Calculations on a neutral tellurium-on-sulfur antisite (TeS) (site 1 of 4) in HfS<sub>2</sub>SnTe<sub>2</sub> (P3m1) (36-atom host supercell) with rVV10 yield an average outward displacement of the defect's nearest neighbors of 0.136 angstrom and a largest displacement of a host atom of 0.152 angstrom.
With r2SCAN meta-GGA, we obtain for a neutral Al-on-Ga antisite in GaAlN2 (P4/nmm) (32-atom cell) an average outward displacement of the defect's nearest neighbors of -0.033 angstrom and a largest displacement of a host atom of 0.039 angstrom.
Calculations on a neutral oxygen vacancy defect (VO) (6-fold site) in CrO<sub>6</sub>Sr<sub>2</sub>Ta (I4/m) (30-atom host supercell) with r2SCAN meta-GGA (remark: not the ground state) yield an average outward displacement of the defect's nearest neighbors of -0.042 angstrom and a largest displacement of a host atom of 0.111 angstrom.
Calculations on a neutral platinum vacancy defect (VPt) (next to 10 Cu and 2 Pt) in Cu<sub>7</sub>Pt<sub>3</sub> (P-1) (30-atom host supercell) with r2SCAN meta-GGA yield an average outward displacement of the defect's nearest neighbors of -0.048 angstrom and a largest displacement of a host atom of 0.094 angstrom.
Calculations on a neutral silicon vacancy defect (VSi) in ThCr2Si2-type Co<sub>2</sub>Si<sub>2</sub>Sr (I4/mmm) (25-atom host supercell) with r2SCAN meta-GGA yield an average outward displacement of the defect's nearest neighbors of 0.009 angstrom and a largest displacement of a host atom of 0.112 angstrom.
Calculations on a neutral Zn-on-Rh antisite (next to 2 Ir, 8 Rh and 2 Zn) in IrRh6Zn (P4/mmm) (32-atom cell) with r2SCAN meta-GGA yield an average outward displacement of the defect's nearest neighbors of 0.004 angstrom and a largest displacement of a host atom of 0.029 angstrom.
With r2SCAN meta-GGA, we obtain for a neutral palladium vacancy defect (VPd) in AgCa<sub>4</sub>Pd (P4/mmm) (24-atom host supercell) an average outward displacement of the defect's nearest neighbors of 0.083 angstrom and a largest displacement of a host atom of 0.560 angstrom.
With r2SCAN meta-GGA, we obtain for a neutral aluminum-on-gallium antisite (AlGa) (6-fold site) in Al<sub>2</sub>Ga<sub>2</sub>InN<sub>5</sub> (I4mm) (50-atom host supercell) an average outward displacement of the defect's nearest neighbors of -0.042 angstrom and a largest displacement of a host atom of 0.146 angstrom.